According to DFT-r2SCAN, an O atom (bonded to 1 In and 2 Ga; 3.22 Å from the defect) (the higher in coupling of 2 such) at interstitial H (charge -1; as H on metal; nearest metals Zn at 1.7 Å, In at 1.9 Å, Ga at 2.9 Å, In at 3.1 Å and Ga at 3.5 Å) in a-InGaZnO4 (cooling rate 270 K/ps) (remark: such values missed their lab check; a learned potential made the glass; usually not the lowest form at this charge; includes a lasting rearrangement of the glass) has a ¹⁷O quadrupole coupling C_Q (eQV_zz/h) of 4.98 MHz and a η (EFG) of 0.74.